DFT results

Calculations on an uncharged 180° domain wall in an SnS-type monolayer of PbGeS2 (Ge and S above, Pb and S below) (started on a row with a lower metal, two walls per 10 cells) with r2SCAN+rVV10 (remark: not checked against measurements; the wall may be at a saddle, and functionals differ widely) yield a domain wall energy (negative if stripe domains are favored) of 70.46 meV/Å, a wall width w from the largest gradient between rows of 3.7 Å and a peak polar displacement between the walls normalised to that of the uniformly polarised layer of 1.06.
With DFT-PBEsol, we obtain for an uncharged 180° domain wall in an SnS-type monolayer of Sn2SeTe (Sn and Se above, Sn and Te below) (started between two rows, two walls per 6 cells) (remark: not checked against measurements; the wall may be at a saddle, and functionals differ widely) a domain wall energy (negative if stripe domains are favored) of 7.99 meV/Å and a peak polar displacement between the walls normalised to that of the uniformly polarised layer of 0.61.
With DFT (LDA), we obtain for a neutral 180-degree domain wall in single-layer SiS with the SnS structure (started on a row with an upper metal, two walls per 10 cells) (remark: not checked against measurements; the wall may be at a saddle, and functionals differ widely) a domain wall energy (negative if stripe domains are favored) of 257.68 meV/Å, a wall width w from the largest gradient between rows of 3.9 Å and a peak polar displacement between the walls normalised to that of the uniformly polarised layer of 1.06.